Computed values

compound & space group & system & method & remark & result \\
\hline
BaAuP & P63/mmc & Sn substituting for P, 12.5% Sn & HSE06 & - & DOS within ~0.4 eV of E$_{F}$ 0.135 states/eV per atom \\
NbS$_{3}$TeW & Pm, #6 & neutral $\mathrm{V_{S}}$ (site 3 of 3), 36-atom supercell & r2SCAN & - & DOS within ~0.4 eV of E$_{F}$ 0.415 states/eV per atom \\
intermetallic La$_{3}$Ru$_{2}$Sn$_{7}$ & P2/m, #10 & - & BEEF-vdW & - & DOS within ~0.4 eV of E$_{F}$ 0.669 states/eV per atom \\
intermetallic Pt$_{3}$Cu$_{2}$ & P$\bar{3}$m1, #164 & - & rMS-RPBEl & - & DOS within ~0.4 eV of E$_{F}$ 0.843 states/eV per atom \\
francium potassium cadmium fluoride Fr$_{2}$KCdF$_{6}$ & I4/m, #87 & $\mathrm{O_{F}}$ (site 1 of 2), 1/18 substitution & PBEsol & doubtful: the average over energy may be far from the value at the Fermi level itself, and can even change the other way & DOS within ~0.4 eV of E$_{F}$ 0.666 states/eV per atom \\
ruthenium boride Ru$_{2}$B$_{3}$ & P6$_{3}$/mmc, #194 & $\mathrm{Cr_{Ru}}$, 1/16 substitution & AM05 & - & DOS within ~0.4 eV of E$_{F}$ 0.231 states/eV per atom \\
yttrium silver germanide Y$_{2}$AgGe$_{2}$ & P4/mbm, #127 & $\mathrm{Al_{Ge}}$, 1/12 substitution & r2SCAN & - & DOS within ~0.4 eV of E$_{F}$ 0.446 states/eV per atom \\
calcium rhodium gallium silicide CaRh$_{2}$GaSi & I4mm, #107 & - & BLYP & - & DOS within ~0.4 eV of E$_{F}$ 0.401 states/eV per atom \\
intermetallic PtAg$_{3}$ & Pm$\bar{3}$m, #221 & $\mathrm{In_{Ag}}$, 1/24 substitution & HISS & - & DOS within ~0.4 eV of E$_{F}$ 0.184 states/eV per atom \\
lanthanum rhodium selenide LaRh$_{6}$Se$_{8}$ & R$\bar{3}$, #148 & - & r²SCAN+SOC & - & DOS within ~0.4 eV of E$_{F}$ 0.425 states/eV per atom \\
C$_{3}$Cu$_{2}$S$_{3}$ & P$\bar{1}$, #2 & - & r2SCAN & - & DOS within ~0.4 eV of E$_{F}$ 0.210 states/eV per atom \\
HfSe$_{3}$TaTe & P3m1, #156 & neutral $\mathrm{V_{Se}}$ (site 1 of 3), 24-atom supercell & HSE06+D3(BJ) & - & DOS within ~0.4 eV of E$_{F}$ 0.393 states/eV per atom \\
Ta2NbVW2Mo2 & Cmcm & - & r2SCAN & - & DOS within ~0.4 eV of E$_{F}$ 0.754 states/eV per atom; mixing energy relative to TaNbWMo and TaVWMo in the Cmmm structure 12.18 meV per atom \\
NiAs-type AuSn & - & $\mathrm{Si_{Sn}}$, doped with 6.25% silicon & HSE06 & - & DOS within ~0.4 eV of E$_{F}$ 0.272 states/eV per atom \\
intermetallic ZnGa$_{3}$Al$_{12}$ & P4/mmm, #123 & - & optPBE-vdW & - & DOS within ~0.4 eV of E$_{F}$ 0.409 states/eV per atom \\
intermetallic Ir$_{2}$CuZn$_{5}$ & I4/mmm, #139 & $\mathrm{Ru_{Ir}}$, 1/8 substitution & r2SCAN & - & DOS within ~0.4 eV of E$_{F}$ 0.326 states/eV per atom \\
intermetallic PuZn$_{2}$ & Fd$\bar{3}$m, #227 & $\mathrm{W_{Pu}}$, 1/8 substitution & HISS & - & DOS within ~0.4 eV of E$_{F}$ 0.395 states/eV per atom; spin polarisation near the Fermi level 2.35 %; net spin magnetic moment per cell 40.85 μ_B; maximum site-projected spin moment 5.338 μ_B \\
intermetallic VNi$_{2}$Zn$_{3}$ & P4/mmm, #123 & - & PBEsol+SOC & - & DOS within ~0.4 eV of E$_{F}$ 0.634 states/eV per atom \\
intermetallic RuCuAl$_{6}$ & P2/m, #10 & neutral $\mathrm{V_{Ru}}$, 32-atom supercell & HSE06 & - & DOS within ~0.4 eV of E$_{F}$ 0.325 states/eV per atom \\
ordered W$_{0.375}$Mo$_{0.625}$ & P4mm, #99 & neutral $\mathrm{W_{Mo}}$ (site 1 of 4), 32-atom supercell & r²SCAN+SOC & - & DOS within ~0.4 eV of E$_{F}$ 0.529 states/eV per atom \\
yttrium copper aluminum silicide Y$_{3}$CuAl$_{3}$Si$_{2}$ & P31m, #157 & $\mathrm{Ga_{Al}}$, 1/9 substitution & r²SCAN+SOC & - & DOS within ~0.4 eV of E$_{F}$ 0.385 states/eV per atom \\
vanadium molybdenum tantalum sulfide VMo$_{2}$TaS$_{8}$ & Pmm2, #25 & $\mathrm{Cr_{Mo}}$ (site 2 of 2), 1/4 substitution & r²SCAN+D3(BJ) & doubtful: the cells may be in different spin or electronic states, so their differences needn't come from the stated change & DOS within ~0.4 eV of E$_{F}$ 0.359 states/eV per atom \\
intermetallic TiNbGaAl & Pmmm, #47 & - & N12 & - & DOS within ~0.4 eV of E$_{F}$ 0.587 states/eV per atom \\
intermetallic V$_{2}$Mo$_{2}$Al$_{3}$ & R$\bar{3}$m, #166 & - & TM & - & DOS within ~0.4 eV of E$_{F}$ 0.623 states/eV per atom \\